Calculated properties

Within r2SCAN+rVV10, HgP2 (P63/mmc) is found to have a shear modulus of 19 GPa and a Young's modulus of 47 GPa. ordered SiSe1.5S0.5 (C2) was studied in hybrid DFT (HSE06), where its calculated least direct gap equals 3.48 eV. Ni7PtGa16S32 (C2/m) was studied in r2SCAN+rVV10, where its energy of formation equals -0.72 eV/atom. GaHfV2N2 (P63/mmc) was studied in DFT (r2SCAN), where its largest atomic moment equals 1.34 μB, its magnetisation equals 0.00 T, its size of the spin polarisation at Fermi level equals 0.00 % and its lead of parallel spins over the best other order equals -116.6 meV per magnetic atom. Within r2SCAN+rVV10, CaSc2Se4 (P2/m) is found to have a density of 4.22 g/cm³, an energy above competing phases of 13 meV/atom and a cohesive energy of 5.13 eV/atom. The (010) facet of BN (boron nitride) (Fmm2) was studied in r2SCAN+rVV10, where its surface energy equals 0.17 J/m2. Within r2SCAN+rVV10, PbLu4Se3 (I4/mmm) is found to have a calculated band gap of 0.00 eV. Within DFT (r2SCAN), Ba2TiO4 (dibarium titanate) (P21/c) is found to have a density of 5.16 g/cm³, an energy above competing phases of -21 meV/atom and a cohesive energy of 6.16 eV/atom. Measurements on it find a density of 5.3 g/cm³ (pycnometric). Within hybrid DFT (HSE06), Ta2VO6 (I41/amd) is found to have a calculated band gap of 0.00 eV. The (10-2) surface of ZnGa5ZrN7 (P21) was studied in DFT (r2SCAN), where its surface energy equals 1.69 J/m2. Within DFT (r2SCAN), HfRh (Cmcm) is found to have a shear modulus of 32.6 GPa and a Young's modulus of 92.3 GPa. CsYCdSe3 (Cmcm) was studied in the study of doping limits (r2SCAN+rVV10, against HSE06's band edges), where its p-type doping limit above the valence-band top equals 0.05 eV and its n-type doping limit below the conduction-band bottom equals 0.76 eV. NiInO3 (Pnma) was studied in DFT (r2SCAN), where its density equals 7.32 g/cm³, its energy above competing phases equals 48 meV/atom, its cohesive energy equals 4.53 eV/atom and its states at Fermi level equals 0.13 per eV per atom. monoclinic MoO2 (P21/c) was studied in DFT (r2SCAN), where its energy of formation equals -2.11 eV/atom. Experiment gives it a formation enthalpy of -588.9 kJ/mol (298 K). Within DFT (r2SCAN), AlV2O4 (R-3m) (remark: 79% if the elements aren't told apart) is found to have a share of the equilibrium shape on its main form of face of 46 %. Ba6Sr4V6O25 (P1) was studied in DFT (r2SCAN), where its volume equals 17.1 Å³/atom.